{"compound": "tetragonal Cr₃B₂ (101)", "space_group": "P4/mbm", "system": "thickness t = 8.9 Å", "method": "HSE06 hybrid DFT", "work function Φ [eV]": 4.26}
{"compound": "Sc₃BC₃", "system": "thin film exposing the (110) face, thickness ≈ 12 Å, indices referred to the ordered cell, Mg substituted for the outermost Sc", "method": "HSE06 hybrid DFT", "work function Φ [eV]": 4.57}
{"compound": "orthorhombic CaIrGaSn (010)", "space_group": "Cmc2₁", "system": "thickness t = 10.5 Å", "method": "HSE06 hybrid DFT", "work function Φ [eV]": 3.00}
{"compound": "hexagonal MnNi₅ (10-10)", "space_group": "P-62m", "system": "thickness t = 7.4 Å", "method": "r2SCAN meta-GGA", "work function Φ [eV]": 4.12}